DFT results

Ag1 Cu1 Ni1 Sn1 (R-3m), neutral V_Ni defect, periodic cell with 32 atoms by DFT (r2SCAN) => DOS near E_F (about ±0.4 eV) 0.393 states/eV per atom
Co1 Ge1 O6 Tl2 (R3) by vdW-DF-C09 => DOS near E_F (about ±0.4 eV) 0.385 states/eV per atom, DOS spin polarization near E_F -89.38 %, highest spin moment of any atom 2.561 μ_B